Computed values

* intermediate 1 in the scission of the W-O bond of WO₃ (cluster model WO₂(OH)-OWO₂OH) by the HF₂⁻ anion in an aqueous medium, 6 further explicit waters, etchant at 1 mol/L, a path on which the metal first binds the new group; at this point: with the bond whole and a new group other than water on the metal: ωB97M-V/SMD//B3LYP-D4 W-O Wiberg bond order (bond to the leaving group) 0.88, q_IAO(central W) 2.10 e, leaving O atom charge (IAO) -0.81 e, new-bond W–F Wiberg index 0.58
* ordered Hf₀.₅Zr₀.₅O₂ (Pc), Y replacing Hf, polar orthorhombic phase, Hf and Zr in alternate (001) planes, charge 0, spin 1/2, about C1 symmetry, nucleus: Zr with 7 O at 2.03 to 2.29 Å, 2.29 Å from the atom with the most spin: PBEsol on HSE06 geometries (remark: a lower, rearranged state exists; the defect's images may have set the spin's place; the isotropic part is numerically unsure by about 3 MHz; the isotropic part lacks core polarization) isotropic component of the ⁹¹Zr hyperfine tensor 3.97 MHz
* ordered Sc₀.₁₂₅Al₀.₈₇₅N (Cm), Nb replacing Sc, atomically ordered alloy: HSE06 maximum stable charge state, q_max 2 e, lowest charge state that is stable -1 e
* Al₂SiO₅/GaN(0001) interface, N atom (bonded to 1 Ge at 1.81 Å and 3 Ga at 1.98 to 2.13 Å; bonded to the added Ge; 1.5 Å into the GaN from the interface at the Ga face (0001) of GaN) at a Ga dangling bond (backed by three N) with Ge in place of the Ga (charge +2; 1.3 Å into the GaN from the interface at the Ga face (0001) of GaN) in a stack: PBEsol ΔSCF on HSE06 geometries (remark: atoms' shifts narrowly missed their lab check; one small model of the interface) N 1s core-level shift relative to the same atom in the defect-free structure 1.83 eV, N 1s initial-state shift referenced to the same atom without the defect 2.04 eV, final-state relaxation contribution to the N 1s BE shift vs. the same atom with no defect -0.21 eV
* Ir(C₂H₄)₂(O2C5H7) adsorbed on NH-precovered Ir(211) at 7.7 NH nm⁻², 1.82 nm² cell, acac: acetylacetonate: optB88-vdW//rev-vdW-DF2 (remark: the same calculation in rev-vdW-DF2 missed its lab check on clean surfaces) E_ads (negative if bound) -1.68 eV
* 6-layer WS₂ with AbA BcB AbA BcB CaC BcB stacking, stacking order: bottom → top, anions: uppercase: LDA (remark: not checked against measurements) mean electrostatic potential at the atomic positions in layer 2 referenced to that in layer 1 (bottom layer counted first) -66.0 mV, mean electrostatic potential at the atomic positions in layer 3 referenced to that in layer 2 (bottom layer counted first) 76.8 mV, mean electrostatic potential at the atomic positions in layer 4 referenced to that in layer 3 (bottom layer counted first) -77.9 mV, mean electrostatic potential at the atomic positions in layer 5 referenced to that in layer 4 (bottom layer counted first) -77.4 mV, mean electrostatic potential at the atomic positions in layer 6 referenced to that in layer 5 (bottom layer counted first) 65.9 mV
* α-cristobalite SiO₂(101) slab terminated by 4.9 single Si–OH groups per nm² of surface, etch step (*O)3Si(SH) + H2O(g) → (*O)2Si(OH)(SH) + *OH (H2O breaking the Si-O back bond), 1.63 nm² surface cell: rev-vdW-DF2//r²SCAN+rVV10 (remark: not checked against measurements) energy of adsorption before reaction (negative = favourable) -0.69 eV
* reaction Si3H8* → SiH3SiH2SiH2* + H* on Si-terminated CoSi2(111) precovered with 2.7 Me-amd per nm², 1.49 nm² cell, Me-amd: N,N'-dimethylacetamidinate: harmonic transition-state theory on RPBE//rev-vdW-DF2 (remark: the layer has a lower arrangement that the search missed; the reactant is unbound in this method, so this means little) log10(k_f/s⁻¹) at 200 °C -5.4, log10(k_f/s⁻¹) at 300 °C -2.5, log10(k_f/s⁻¹) at 400 °C -0.4
* conversion of surface-bound CH₃OH to surface-bound CH₃O and one H adatom on Mo(321) with acac preadsorbed at an areal density of 1.8 nm⁻², 1.67 nm² cell, acac: acetylacetonate: RPBE//rev-vdW-DF2 (remark: the layer has a lower arrangement that the search missed; any barrier to entering the layer is left out) transition-state energy relative to the gas-phase reactant 0.61 eV
* HfI₄ + SiHCl₃ reaction HfI₄(g) + 5 SiHCl₃(g) → HfSi(s) + 4 SiCl₃I(g) + H₂(g) + 3 HCl(g): r²SCAN+rVV10//rev-vdW-DF2 (remark: this method missed its lab check, putting depositions too far uphill) E_elec(products) − E_elec(reactants) 3.48 eV, Gibbs free energy of reaction at 200 °C and 1 bar partial pressure of each gas 2.40 eV, Gibbs free energy of reaction at 300 °C and 1 bar partial pressure of each gas 2.19 eV, Gibbs free energy of reaction at 400 °C and 1 bar partial pressure of each gas 1.98 eV
* diamond cubic Si (Fd-3m), S on Si's site next to Se on Si's site, net spin 1 μB at charge +1 and 0 μB at charge 0: HSE06 (remark: depends on the cell's size; such barriers missed their lab check, and real ones can be far lower) Marcus electron-capture barrier, q = +1 0.19 eV
* wet-etch cleavage of the Si-C bond of SiF₃-CH₂OH by HF in water (cluster stand-in for an as-deposited or plasma-exposed low-k film), 1 M etchant, 3 more waters treated explicitly, associative channel, distinct from the lowest-lying path found: DLPNO-CCSD(T)/CBS//B3LYP-D4 plus ωB97M-V/SMD solvation (remark: this method missed its lab check) largest free energy barrier at 25 °C measured from the reactants or any preceding minimum 140.2 kJ/mol